[DFT (r2SCAN)] substitutional N on the O site in amorphous In-Ga-O (In:Ga = 3:1), charge -1, as a nitride ion, with N bonded to Ga at 1.89 Å, In at 2.11 Å, In at 2.12 Å, In at 2.18 Å (remark: a learned potential made the glass): largest harmonic vibrational wavenumber with only the defect atoms free to move = 662 cm-1, net charge on that N (Bader partitioning) = -1.54 e